First-principles data

formula & symmetry & case & method & orientationally averaged κph at T = 300 K from the BTE with HSE06 force constants [W/m·K] & lowest directional lattice thermal conductivity at 300 K from the Boltzmann transport equation with HSE06 [W/m·K] & anisotropy factor κ_lat(max)/κ_lat(min) at T = 300 K from the BTE with the HSE06 hybrid functional & average phonon linewidth as a percentage of frequency at 300 K from a BTE calculation at the HSE06 level [%] & coherence fraction κC/κL at 300 K (HSE06, BTE) [%] \\
\hline
Zn2SiO5 & Imm2 & temperature: 300 & Boltzmann equation in the hybrid HSE06 & 9.37 & 8.42 & 1.19 & 1.69 & 2.48 \\